Formula & Symmetry & Case & Method & Result \\
\hline
tetragonal Pd4Ti3 (101) & I4/mmm & 9.6 Å thick film & r²SCAN & N(E) within ~0.2 eV of E_F 0.708 states/eV per atom \\
tetragonal BiCaO2I (100) & I4mm & 8.0 Å thick film & r²SCAN+D3(BJ) & surface energy σ 0.73 J/m² \\